Within r2SCAN (on a learned potential's structures, which DFT didn't relax again where its forces were small, with any size correction from that potential's own relaxations), Y3InO6 (R-3) is found to have an E$_{m}$ (H_i, lowest-barrier path) of 0.697 eV. Within r2SCAN (on a learned potential's structures, which DFT didn't relax again where its forces were small, with any size correction from that potential's own relaxations), gahnite (ZnAl$_{2}$O$_{4}$) is found to have an E$_{m}$ (H_i, lowest-barrier path) of 0.37 eV. orthorhombic Ga$_{2}$TiO$_{5}$ (Pnnm) (ion: H, by: interstitial, directions: 1) was studied in r2SCAN (on a learned potential's structures, which DFT didn't relax again where its forces were small, with any size correction from that potential's own relaxations), where its E$_{m}$ (H_i, lowest-barrier path) equals 1.016 eV.